bare Ru(0001), reaction Hf(NEtMe)4 → Hf(NEtMe)3* + NEtMe* (Hf(NEtMe)4 = tetrakis(ethylmethylamido)hafnium) at a full inhibitor layer of butanal (bound by butanal → C4H7O* + ½ H2; 3.8 per nm²), less one molecule per cell,, 1.57 nm² cell
functional: r²SCAN+rVV10
remark: not checked against measurements
transition-state level, with the zero of energy at the separated reactants: 0.24 eV
reaction barrier from the adsorbed state: 1.45 eV
increase in TS energy caused by the inhibitor, relative to the uninhibited surface, each at its best site: 3.32 eV
ΔE_rxn (separated reactants → adsorbed products): -1.28 eV

α-cristobalite SiO2(101) with 4.9 single silanols per nm², reaction O-H* + Mn(EtCp)2 → O-Mn(EtCp)* + EtCpH (first ligand exchange), 1.63 nm² cell
functional: HSE06-D3(BJ)//r²SCAN+rVV10
remark: r2SCAN+rVV10 missed its lab check on barriers; a higher saddle may lie on the way; a spin crossing wasn't calculated; the gas's spin state is unsure
ΔE‡ measured from the infinitely separated reactants: -0.78 eV

amorphous Al2O3 with 7.2 OH/nm², reaction [C6H5N]H* + HfCl4 → [C6H5N]HfCl3* + HCl at a full inhibitor layer of aniline (bound by aniline + OH* → C6H6N* + H2O; 4.5 per nm²), less one molecule per cell,, simulation cell cross-section 1.11 nm²
functional: optB88-vdW//r²SCAN+rVV10
remark: not checked against measurements; one patch of a glass that a learned potential made; the slab has a lower form
transition-state level, with the zero of energy at the separated reactants: 0.32 eV
reaction barrier from the adsorbed state: 1.68 eV
ΔE_rxn (separated reactants → adsorbed products): 0.00 eV
reaction energy from the separated reactants to the separated products: -0.39 eV

pristine W(110), reaction AlMe3 → AlMe2* + Me* (AlMe3 = trimethylaluminium) at a full inhibitor layer of (dimethylamino)trimethylsilane (bound by SiMe3(NMe2) → SiC5H14N* + ½ H2; 2.0 per nm²), less one molecule per cell,, simulation cell cross-section 1.48 nm²
functional: rev-vdW-DF2//r²SCAN+rVV10
remark: not checked against measurements
transition-state level, with the zero of energy at the separated reactants: -1.78 eV
reaction barrier from the adsorbed state: 0.08 eV
ΔE_rxn (separated reactants → adsorbed products): -2.32 eV